First-principles data

CaMoO3 [P2_1/c, #14] was studied in r2SCAN+U shifted to the HSE06 gap, where its energy at which direct absorption first reaches 10 per micrometre equals 1.93 eV and its ideal solar cell efficiency for a 0.5 μm thick absorber with direct absorption only equals 24.5 %.
Within r2SCAN meta-GGA, Ca3Ir2Zn [R-3c, #167] is found to have an atomic volume of 24 A^3/atom.